DFT results

r2SCAN+rVV10 predicts that Rb4Zr6BCl18 in C2/m has a hole mass (at 7° from c) of 5.0 m_e and a hole mass (at 7° from the normal to the bc plane) of 12 m_e.
r2SCAN predicts that Zr10GeSb6 in P-31m has a field gradient Vzz (Ge) of -2.83 ×10²¹ V/m², a field gradient's asymmetry (Ge) of 0.00, a quadrupole coupling size (Ge) of 13.4 MHz, a highest NQR line (Ge) of 2.24 MHz, a field gradient Vzz (Sb) of 8.35 ×10²¹ V/m² and a field gradient's asymmetry (Sb) of 0.80.
r2SCAN gives Mg3Al7Si4O22 in Amm2, no. 38 a distance to the next valence band of its spin of 0.59 eV and a distance to the valence top of the other spin of 0.60 eV.
r2SCAN gives SrIr2Ga2 in P4/nmm, no. 129 a states at the Fermi level of 0.34 per eV per atom.
r2SCAN gives EuZnSi in P63/mmc, no. 194 a states at the Fermi level per eV per atom of its element (Eu 5d) of 0.44, a states at the Fermi level per eV per atom of its element (Eu 4f) of 1.17, a states at the Fermi level per eV per atom of its element (Zn 3d) of 0.009 and a states at the Fermi level per eV per atom of its element (Si 3p) of 0.21.
r2SCAN predicts that MnPdAuAl in F-43m, no. 216 has an absorption of a small sphere in water (400 to 700 nm) of 32 μm²/μm³ and an absorption of a small sphere in water (700 to 1350 nm) of 2.8 μm²/μm³.
r2SCAN predicts that RbPb2YF8 in Pmmm, no. 47 has an energy above hull of 38 meV/atom, a cohesive energy of 4.71 eV/atom, a density of 6.07 g/cm³ and a formation energy with spin-orbit coupling of -3.182 eV/atom.
r2SCAN+U shifted to the HSE06 gap predicts that TlCo3O6 in C2/m, no. 12 has a calculated onset above band gap of 0.15 eV, an onset of direct absorption at 10 per μm of 2.89 eV, a direct absorption at 589 nm of 0.00 per μm and an efficiency of an ideal solar cell 0.5 μm thick by direct absorption of 9.3 %.
r2SCAN + SOC predicts that Rb3CaGe2Cl9 in P-3m1, no. 164 has a valence spin splitting of 0.00 meV, a valence spin splitting coefficient α of 0.00 eV Å, a conduction split off energy of 0.19 eV, a conduction spin splitting of 0.00 meV and a conduction spin splitting coefficient α of 0.00 eV Å.
r2SCAN predicts that In3Ga11 in Immm has an electrons per atom (filled shells, Ga 4p) of 1.9 and a band centre from the Fermi level (filled shells, Ga 4p) of -4.01 eV.
r2SCAN gives MgAgAu in Cmcm, no. 63 a mean Bader basin volume (Mg) of 5.8 Å³, a mean Bader basin volume (Ag) of 19.5 Å³ and a mean Bader basin volume (Au) of 26.6 Å³.
r2SCAN predicts that BaZn6Si2 in P4/mmm, no. 123 has a bulk modulus of 59 GPa.
r2SCAN + SOC predicts that VCu2 in P6/mmm, no. 191 has an orbital moments (spins along c, V) of -0.012 μB and an orbital moments (spins along a, V) of -0.008 μB.
r2SCAN predicts that Zr3RhAu2Al3 in P-62m, no. 189 has an elastic constant (C11) of 229 GPa, an elastic constant (C12) of 96.5 GPa, an elastic constant (C13) of 121 GPa, an elastic constant (C33) of 214 GPa and an elastic constant (C44) of 97.2 GPa.
r2SCAN gives GeNbS2 in P63/mmc, no. 194 an electrons per atom (filled shells, Ge 4s) of 1.8, a band centre from the Fermi level (filled shells, Ge 4s) of -7.41 eV, an electrons per atom (filled shells, Ge 4p) of 2.1, an electrons per atom (filled shells, Nb 4d) of 4.2, an electrons per atom (filled shells, S 3p) of 4.4 and a band centre from the Fermi level (filled shells, S 3p) of -3.82 eV.
r2SCAN shifted to the HSE06 gap gives perovskite CaHfS3 a refractive index at long wavelengths of 2.69, an electronic permittivity of 7.22, a refractive index at 589 nm of 3.00, a birefringence at long wavelengths of 0.062, a birefringence at 589 nm of 0.099 and an onset of direct absorption at 1 per μm of 2.49 eV.
r2SCAN+rVV10 predicts that LaZrSb2 in R-3m, no. 166 has a field gradient Vzz (La) of 1.84 ×10²¹ V/m², a field gradient's asymmetry (La) of 0.00, a quadrupole coupling size (La) of 9.17 MHz, a highest NQR line (La) of 1.97 MHz, a field gradient Vzz (Zr) of -2.26 ×10²¹ V/m² and a field gradient's asymmetry (Zr) of 0.00.
r2SCAN+rVV10 gives BaHf4Te8 in R-3m, no. 166 (remark: metallic, and in good metals electrons carry most of the heat) a bulk over shear modulus of 1.55, a longitudinal sound speed of 2.82 km/s, a transverse sound speed of 1.66 km/s, a mean sound speed of 1.84 km/s, a Debye temperature of 167 K and a minimum lattice thermal conductivity of 0.32 W/(m K).
HSE06 gives C18H16ClN2OP in P-1, no. 2 a calculated least direct gap of 3.71 eV and a calculated band gap with spin-orbit coupling of 3.71 eV.
r2SCAN predicts that Tl2Ni2NpS4 in C2/m, no. 12 has an electron density of states mass of 4.7 m_e, an effective density of conduction states at 300 K of 2.5e+20 per cm³, a distance to the next conduction band of its spin of 0.07 eV, a hole mass of 2.5 m_e, a hole density of states mass of 3.7 m_e and an effective density of valence states at 300 K of 1.8e+20 per cm³.
HSE06 predicts that C18H18S4 in P21/c, no. 14 has a calculated band gap of 2.92 eV.
r2SCAN gives Li2AgSiF8 in Cmmm, no. 65 a mean Bader charge (Li) of 0.93 e, a mean Bader charge (Ag) of 1.29 e, a mean Bader charge (Si) of 3.42 e and a mean Bader charge (F) of -0.82 e.
r2SCAN+U predicts that Ag2NiNpO6 in R-3, no. 148 has a site moments (Ag) of -0.14 μB, a site moments (Ni) of 1.59 μB, a site moments (Np) of 0.26 μB and a site moments (O) of -0.11 μB.
r2SCAN+rVV10 gives Cs3Ag2Br6 in I4/mmm, no. 139 a mean Bader charge (Cs) of 0.85 e, a mean Bader charge (Ag) of 0.57 e and a mean Bader charge (Br) of -0.61 e.